- am-Al2O3 with a surface OH concentration of 7.2 per nm², C atom (bonded to 2 H, O and C) of intact adsorbed SiMe3(OEt), at a coverage of 0.90/nm²: r²SCAN ΔSCF on r²SCAN+rVV10 geometries (remark: its lab check passed, but had no case like this; one small patch, and a learned potential made the glass; the surface is metastable, as it has a lower form) binding energy Eb of the carbon 1s level with respect to the vacuum level of the surface without adsorbates (calibrated to one measured line) 292.33 eV
- bare (110)-oriented molybdenum surface, C atom (in C8H10O2Ru; bonded to O and Ru, and to 3 Mo of the surface; one of 2 alike) of the adsorbed product of the step Ru(dmbd)(CO)3 → Ru(dmbd)(CO)2* + CO* (dmbd = 2,3-dimethylbutadiene), at a coverage of 0.89/nm²: PBEsol ΔSCF on r²SCAN+rVV10 geometries (remark: its lab check passed, but had no case like this; the product may have lower forms) C 1s BE (vs. EF, one-point calibration to experiment) 284.82 eV
- amorphous SiO2 after drying, with 1.4 free OH/nm² and exposed, strained Si centers, C atom (in C5HF6O2; bonded to H and 2 C) of reacted hexafluoroacetylacetone (enol) (split into C5HF6O2 (on Si) and H (on O)), at a coverage of 0.69/nm²: PBEsol ΔSCF on r²SCAN+rVV10 geometries (remark: its lab check passed, but had no case like this; one small patch, and a learned potential made the glass; the surface is metastable, as it has a lower form; other products may be lower) binding energy Eb of the carbon 1s level with respect to the vacuum level of the surface without adsorbates (calibrated to one measured line) 291.20 eV
- am-HfO2 with a surface OH concentration of 6.7 per nm², C atom (bonded to H and 2 C) of intact adsorbed hexafluoroacetylacetone (enol), at a coverage of 0.84/nm²: r²SCAN ΔSCF on r²SCAN+rVV10 geometries (remark: its lab check passed, but had no case like this; one small patch, and a learned potential made the glass; at best metastable, as a reacted form is lower; a bond of the surface opens) binding energy Eb of the carbon 1s level with respect to the vacuum level of the surface without adsorbates (calibrated to one measured line) 289.46 eV
- ruthenium (0001) bearing a complete H adlayer in the fcc positions, C atom (in C7H20NSi, which has no bond to the surface; bonded to 2 H, C and N; one of 2 alike) of reacted SiMe3(NEt2) (turned into C7H20NSi (with H from the slab, with no bond to the surface)), at a coverage of 0.99/nm²: RPBE ΔSCF on r²SCAN+rVV10 geometries (remark: its lab check passed, but had no case like this; other products may be lower; the hole is probably overscreened in this small cell) C 1s BE (vs. EF, one-point calibration to experiment) 286.93 eV